Simulation summary

TbB6 [Pm-3m]
functional: GGA-PBEsol
degree of spin polarisation around E_F: -93.79 %
largest atomic spin magnetic moment: 5.651 μ_B

GdVO4, (100) film, about 7 Å thick, with S for the outermost O
functional: HISS
largest atomic spin magnetic moment: 6.928 μ_B

LaYRu₂Si₂ [P4mm], titanium replacing yttrium (Ti_Y), site fraction 1/4
functional: HSEsol
density of states within about 0.4 eV of the Fermi energy: 0.436 states/eV per atom

Sb₂Se₃ [P2₁/m], arsenic replacing selenium (As_Se) (site 3 of 3), site fraction 1/24
functional: r2SCAN-L
remark: doubtful: it includes the strain energy of another functional's geometry
ΔE_sub: 0.83 eV

CoNiCu4 [P3m1]
functional: GGA-PBEsol
polycrystalline shear wave velocity: 2.816 km/s
Debye temperature from elastic constants: 422.7 K

RbAgHgTe₂(100) surface [C2/m], thickness t = 13.7 Å
functional: GGA-PBEsol
ionization potential (IP): 3.95 eV

Ra₂Si [Fm-3m], germanium replacing silicon (Ge_Si), site fraction 1/8
functional: PET-MAD-S 1.6+D3(BJ) (machine-learned potential)
ΔE_sub: -0.66 eV

Zr₆MnSnPb [P-6]
functional: r²SCAN
E_f: -0.29 eV per atom

Y2LuAu5 [Amm2]
functional: HSE06
remark: doubtful: the cell and its end members may not have kept one structure
ΔE_mix vs. P-62m Y₃Au₅ and P-62m Lu₃Au₅: 0.339 meV per atom

ScPtIn₂(100) surface [I4/mmm], thickness t = 6.7 Å
functional: SevenNet-0 (machine-learned potential)
γ_surf: 0.78 J m⁻²

perovskite InCrO₃(001) surface, thickness t = 5.2 Å
functional: HISS
remark: not the ground state
largest atomic spin magnetic moment: 2.556 μ_B

hexagonal perovskite BaNiO₃(11-20) surface, thickness t = 11.2 Å
functional: vdW-DF2
remark: doubtful: it includes the strain energy of another functional's geometry
γ_surf: 1.10 J m⁻²

Pb₆STe₅ [P-3m1]
functional: HSE06
unit-cell edge length a: 4.542 Å
lattice constant c: 22.26 Å
density: 7.990 g/cc
average distance from each atom to its closest neighbor: 3.196 Å
min. internuclear distance: 3.050 Å

Ba2Sr2Ca3 [P-1], (001) surface, 17.4 Å film
functional: SOGGA
density of states within about 0.2 eV of the Fermi energy: 1.450 states/eV per atom

TaWSSe₃ [P-6m2], bismuth replacing tantalum (Bi_Ta), site fraction 1/6
functional: optB88-vdW
density of states within about 0.4 eV of the Fermi energy: 0.340 states/eV per atom

Cd₃S₂Te(11-20) surface [P3m1], thickness t = 8.5 Å
functional: vdW-DF-cx
ionization potential (IP): 5.60 eV

KBaSb(11-20) surface [P6₃/mmc], thickness t = 8.9 Å
functional: AM05
γ_surf: 0.47 J m⁻²

L12 TaIr₃(311) surface [Pm-3m], thickness t = 7.0 Å
functional: MS-PBEl
density of states within about 0.2 eV of the Fermi energy: 0.929 states/eV per atom

SrRu₂GeAs [I4mm]
functional: HSE03
density of states within about 0.4 eV of the Fermi energy: 0.403 states/eV per atom

Ti₅Te₄ [I4/m], tantalum replacing titanium (Ta_Ti) (12-fold site), site fraction 1/15
functional: HSE06
density of states within about 0.4 eV of the Fermi energy: 0.537 states/eV per atom

wolframite-type GaTaO₄, zinc replacing tantalum (Zn_Ta), site fraction 1/4
functional: GGA-PBEsol
total spin magnetic moment of the cell: 3 μ_B
largest atomic spin magnetic moment: 0.560 μ_B

CaMg₂P₂O₈ [P-3]
functional: HSE06
E_f: -2.83 eV per atom

Sc₄AuSeS₂ [P2/m], neutral nitrogen interstitial (Nᵢ), 32 atoms per supercell, pure elements as reference
functional: r²SCAN
ΔE_f: -0.36 eV

HfFeRhAl [F-43m], (110) surface, 6.5 Å film
functional: GGA-PBEsol
average distance from each atom to its closest neighbor: 2.577 Å
slab thickness between the outermost nuclei: 4.400 Å
min. internuclear distance: 2.534 Å